Computed values

Formula; System; Functional; Remark; Result
gaseous CuBr2; name: copper dibromide; CCSD(T)//ωB97X-D3(BJ); -; EA (adiabatic) 4.40 eV
gaseous Sb(NHMe)3; name: tris(methylamido)antimony; B2GP-PLYP-D3(BJ)//ωB97X-D3(BJ); "not checked against measurements; the ion is at best metastable"; "EA (adiabatic) -0.40 eV; anion VDE 0.70 eV"